DFT results

[r2SCAN+rVV10] C15H11BrO3S (P-1, no. 2): C–H nearest-neighbor distance = 1.08 Å, shortest C–C bond length = 1.37 Å, C–O nearest-neighbor distance = 1.37 Å, O–S nearest-neighbor distance = 1.44 Å, C–Br nearest-neighbor distance = 1.86 Å
[r2SCAN+U+rVV10] TlBiVCl6 (P-31c, no. 163): per-atom electron population of the occupied Tl(6s) states = 2.0, band center ε_6s − E_VBM of occupied Tl states = -4.21 eV, per-atom electron population of the occupied Tl(6p) states = 0.7, per-atom electron population of the occupied Bi(6s) states = 2.0, band center ε_6s − E_VBM of occupied Bi states = -10.50 eV, per-atom electron population of the occupied Bi(6p) states = 1.8
[r²SCAN] Rh2AuSn2 (P4/mbm): V/N = 18 Å³/atom
[r²SCAN] TaWAl2 (Pm): Ta-site Vzz = 14.8 ×10²¹ V/m², ηQ(Ta) = 0.81, size of the Ta NMR quadrupolar coupling CQ = 1132 MHz, highest Ta NQR frequency = 226 MHz, W-site Vzz = 17.6 ×10²¹ V/m², ηQ(W) = 0.89